We ran PBE on cubic Ba<sub>2</sub>TiSnO<sub>6</sub> (Fm-3m, cubic) and found that its lowest optical phonon at the zone centre (negative if imaginary) is 118.7 cm⁻¹, its mean electronic relative permittivity is 5.356, its long-wavelength refractive index (mean over directions) is 2.314 and its birefringence (extraordinary less ordinary index) is 0.000.

We ran SevenNet-0 (machine-learned potential) on tetragonal CoO6Pb2Re (I4/m) and found that its lowest optical phonon at the zone centre (negative if imaginary) is -82.02 cm⁻¹.

We ran rigid-ion Morse (force field) on trigonal ZrGeSi<sub>2</sub>O<sub>8</sub> (P3m1, trigonal) and found that its lowest optical phonon at the zone centre (negative if imaginary) is -150.5 cm⁻¹.

When tetragonal BaSrTi<sub>2</sub>O<sub>6</sub> (P4/mmm, tetragonal) (+1.5% [001] uniaxial strain, lateral dimensions fixed) is calculated with PET-OMAD-S (machine-learned potential), the lowest optical phonon at the zone centre (negative if imaginary) is -206.9 cm⁻¹.

We ran r²SCAN on Heusler VFe<sub>2</sub>Al and found that its lowest optical phonon at the zone centre (negative if imaginary) is 256.5 cm⁻¹.

When Li4Cl3Br (Cmmm) is calculated with PET-OMAD-S (machine-learned potential), the lowest optical phonon at the zone centre (negative if imaginary) is 89.00 cm⁻¹.

We ran PBEsol on orthorhombic ordered In<sub>0.5</sub>Ga<sub>0.5</sub>N (Pmc2<sub>1</sub>, orthorhombic) (+0.75% uniaxial deformation along [010]) and found that its lowest optical phonon at the zone centre (negative if imaginary) is 87.42 cm⁻¹.

When IrCoCu2Al4 (Cmm2) is calculated with MACE-MPA-0 (machine-learned potential), the lowest optical phonon at the zone centre (negative if imaginary) is 104.4 cm⁻¹.

We ran PBEsol on α-AlH<sub>3</sub> (biaxial ε<sub>∥</sub> = -1.6%, (0001) plane) and found that its lowest optical phonon at the zone centre (negative if imaginary) is 282.2 cm⁻¹.

We ran r2SCAN+rVV10 on orthorhombic ordered GeS<sub>0.5</sub>Se<sub>0.5</sub> (Pmn2<sub>1</sub>, orthorhombic) and found that its lowest optical phonon at the zone centre (negative if imaginary) is 38.55 cm⁻¹.

We ran PBEsol on cubic ordered Si<sub>0.125</sub>Ge<sub>0.875</sub> (P-43m, cubic) and found that its lowest optical phonon at the zone centre (negative if imaginary) is 65.72 cm⁻¹.

We ran r²SCAN on hexagonal CrSi<sub>2</sub> (+2.4% [0001] uniaxial strain, lateral dimensions fixed) and found that its lowest optical phonon at the zone centre (negative if imaginary) is 208.0 cm⁻¹.

We ran SevenNet-l3i5 (machine-learned potential) on tetragonal KLaSn<sub>2</sub>O<sub>6</sub> (P4/mmm, tetragonal) and found that its lowest optical phonon at the zone centre (negative if imaginary) is 38.60 cm⁻¹.

We ran MACE-MPA-0 (machine-learned potential) on tetragonal LaScAl<sub>2</sub>O<sub>6</sub> (I-42m, tetragonal) and found that its lowest optical phonon at the zone centre (negative if imaginary) is -223.7 cm⁻¹.

When monoclinic TiNb<sub>2</sub>TaC<sub>4</sub> (P2/m, monoclinic) (+3.6% uniaxial deformation along [010]) is calculated with r²SCAN, the lowest optical phonon at the zone centre (negative if imaginary) is 109.7 cm⁻¹.

When LaLuAl2O6 (I-42m) is calculated with MACE-MPA-0 (machine-learned potential), the lowest optical phonon at the zone centre (negative if imaginary) is -155.4 cm⁻¹.

When trigonal ordered In<sub>0.5</sub>Ga<sub>0.5</sub>Sb (P3m1, trigonal) is calculated with PBEsol, the lowest optical phonon at the zone centre (negative if imaginary) is 31.24 cm⁻¹.

When InGa3O6 (R3) (-1.2% uniaxial strain along [0001]) is calculated with PBE, the lowest optical phonon at the zone centre (negative if imaginary) is 134.0 cm⁻¹.

When YPb3 (Pm-3m) is calculated with PBEsol, the lowest optical phonon at the zone centre (negative if imaginary) is 67.89 cm⁻¹.

When antifluorite Na<sub>2</sub>S (Fm-3m, cubic) (biaxial ε<sub>∥</sub> = -0.8%, (001) plane) is calculated with PET-OMat-S (machine-learned potential), the lowest optical phonon at the zone centre (negative if imaginary) is 178.6 cm⁻¹.

We ran PET-MAD-S 1.6 (machine-learned potential) on orthorhombic ZnSnN<sub>2</sub> (Ima2, orthorhombic) and found that its lowest optical phonon at the zone centre (negative if imaginary) is -132.6 cm⁻¹.

When trigonal YScAlN<sub>3</sub> (P3m1, trigonal) (biaxial ε<sub>∥</sub> = +0.5%, (0001) plane) is calculated with MACE-MPA-0 (machine-learned potential), the lowest optical phonon at the zone centre (negative if imaginary) is 129.6 cm⁻¹.

We ran MACE-MPA-0 (machine-learned potential) on tetragonal MoAl<sub>2</sub> (I4/mmm, tetragonal) and found that its lowest optical phonon at the zone centre (negative if imaginary) is 169.4 cm⁻¹.

When a nanosheet of ordered Sn<sub>0.5</sub>Ge<sub>0.5</sub>Se (uniaxial ΔL/L<sub>0</sub> = +1.6% along the in-plane direction orthogonal to a shortest lattice vector) is calculated with PBEsol, the lowest optical phonon at the zone centre (negative if imaginary) is 59.19 cm⁻¹.

When WC-type TaN is calculated with PBEsol, the lowest optical phonon at the zone centre (negative if imaginary) is 526.4 cm⁻¹.

When orthorhombic ordered HgSe<sub>0.75</sub>Te<sub>0.25</sub> (Pmm2, orthorhombic) is calculated with Stillinger-Weber (force field), the lowest optical phonon at the zone centre (negative if imaginary) is 41.88 cm⁻¹.

When Cs2Pt3S2Se2 (Fmm2) (+3% uniaxial strain along [100]) is calculated with PBEsol, the lowest optical phonon at the zone centre (negative if imaginary) is 42.78 cm⁻¹.

When tetragonal ordered W<sub>0.5</sub>Mo<sub>0.5</sub>O<sub>3</sub> (P4mm, tetragonal) is calculated with vdW-DF2, the lowest optical phonon at the zone centre (negative if imaginary) is -150.9 cm⁻¹.

When monoclinic Hf<sub>2</sub>ZrTiN<sub>4</sub> (P2/m, monoclinic) is calculated with PET-OMat-S (machine-learned potential), the lowest optical phonon at the zone centre (negative if imaginary) is 107.3 cm⁻¹.

When tetragonal SrPbZrOsO<sub>6</sub> (I-4, tetragonal) is calculated with MACE-MPA-0 (machine-learned potential), the lowest optical phonon at the zone centre (negative if imaginary) is -44.58 cm⁻¹.

When rhombohedral KCd<sub>4</sub>P<sub>3</sub> (R-3m, rhombohedral) (biaxial ε<sub>∥</sub> = +1.5%, (0001) plane) is calculated with PET-OMAD-S (machine-learned potential), the lowest optical phonon at the zone centre (negative if imaginary) is 35.17 cm⁻¹.

When rhombohedral FeAlO<sub>3</sub> (R32, rhombohedral) (under 2 GPa) is calculated with rigid-ion Morse (force field), the lowest optical phonon at the zone centre (negative if imaginary) is 230.7 cm⁻¹.